Simulation summary

We ran rev-vdW-DF2//r2SCAN+rVV10 on the reaction Al* + F* + SiBr4(g) → AlBr* + SiFBr3(g) at a top Al atom (originally bonded to 3 F and 3 O) on fluorinated α-Al2O3(0001) with 10.2 F/nm² (1.37 nm² supercell with the surface rebuilt) (remark: not checked against measurements; the starting site has a lower form; the surface has many rebuilt forms, and lower ones may exist) and found that its reaction energy of ligand uptake is -0.22 eV.